Simulation summary

When Al2Ga5Sb7 (space group I-4m2) (uniaxial strain ε = -2.4% along [001]) is calculated with DFT-HSE06, the calculated E_g is 0.96 eV.

We ran DFT-HSE06 on B2 lead selenide and found that its calculated E_g is 0.00 eV. Experimentally, PbSe (rocksalt, Fm-3m) has a band gap of 0.26 eV (direct).

We ran PBEsol+SOC on Al2CrNb3Si2 (space group P3m1) and found that its calculated E_g is 0.00 eV.

When AuPt9Sn2 (space group P4/mmm) ((001)-plane biaxial strain: +3%, cell clamped out of plane) is calculated with HSEsol, the calculated E_g is 0.00 eV.